DFT results

At the PBE+D3(BJ) level, an atomically thin sheet of trigonal SnGe2S3Se3 (P31m) (3 layers) (remark: doubtful) shows an electron affinity of 5.33 eV.

According to WC, an atomically thin sheet of monoclinic Bi2Sb2Se3S3 (Cm) (2 layers) (remark: doubtful) has an electron affinity of 5.38 eV.

At the DFT-PBE level, rhombohedral MnZnTe2 (11-20) (R3m) (4.3 Å film) (remark: not the ground state) shows an electron affinity of 3.95 eV.

When GeTe (R3m) is measured, the electron affinity is 4.2 eV (2e+20 carriers per cm³, from Al-Al2O3-GeTe junction, tunnelling). At the DFT-PBE level, the (11-20) surface of alpha-GeTe (R3m) (16.9 Å film) shows an electron affinity of 4.10 eV.

At the DFT-PBE level, tetragonal YSc2In2N5 (110) (I4mm) (9.4 Å film) shows an electron affinity of 3.45 eV.

According to DFT-PBE, an atomically thin sheet of SnMgO2 (remark: doubtful) has an electron affinity of 3.01 eV.

In the lab, Ta2O5 (phase not stated) shows an electron affinity of 3.3 eV. At the PBE0@PBE level, the (010) surface of Ta2O5 (Pmmn) (19.7 Å film) shows an electron affinity of 3.72 eV.

At the DFT-PBE level, matlockite PbFCl (100) (10.2 Å film) shows an electron affinity of 3.02 eV.